DFT results

Task: estimate the r2SCAN result for IrAu2Zn6 [C2/m].
Answer: lattice parameter a 9.001 Å, lattice constant b 3.839 Å, lattice constant c 8.221 Å, calculated density 12.38 g/cm3, nearest-neighbor distance averaged over all atoms 2.634 Å and cell angle beta (conventional cell) 112.4 deg

Q: What does r2SCAN give for CaScGa [P4/nmm]?
A: The lattice parameter a is 4.763 Å and the lattice constant c is 6.952 Å.

Q: What does HSE06 give for ZnCN2 [R-3m]?
A: The lattice parameter a is 3.266 Å, the lattice constant c is 13.99 Å, the calculated density is 4.064 g/cm3, the nearest-neighbor distance averaged over all atoms is 1.463 Å and the average distance between Zn and its 6 nearest neighbours is 2.188 Å.

Q: What does PBEsol give for a (100) slab of AlPt2 (~11 Å thick)?
A: The lattice parameter a is 4.062 Å, the lattice constant b is 7.916 Å, the nearest-neighbor distance averaged over all atoms is 2.557 Å and the thickness between the outermost atoms is 9.942 Å.

Q: What does r2SCAN give for I on the Se site (site 1 of 3) in Zn5Be2S4Se3 [R3m] (1 of 9 replaced)?
A: The lattice parameter a is 3.797 Å, the lattice constant c is 66.06 Å, the mean distance between the dopant and its 4 nearest neighbours is 2.787 Å and the volumetric strain based on volume per atom is 1.343 %.

Q: What does r2SCAN give for Sn on the Pb site in PbPd2La2 [P4/mbm] (1 of 6 replaced)?
A: The lattice parameter a is 8.017 Å, the lattice constant c is 3.925 Å, the mean distance between the dopant and its 14 nearest neighbours is 3.469 Å and the volumetric strain based on volume per atom is -0.331 %.

Task: estimate the r2SCAN result for ZrGaSe [P4/nmm].
Answer: lattice parameter a 3.684 Å, lattice constant c 8.574 Å, calculated density 6.848 g/cm3, nearest-neighbor distance averaged over all atoms 2.710 Å and smallest interatomic separation 2.605 Å

Task: estimate the r2SCAN result for ZnCd5O6 [C2/m].
Answer: lattice parameter a 5.679 Å, lattice constant b 9.861 Å, lattice constant c 5.672 Å, calculated density 8.021 g/cm3, nearest-neighbor distance averaged over all atoms 2.244 Å and cell angle beta (conventional cell) 109.4 deg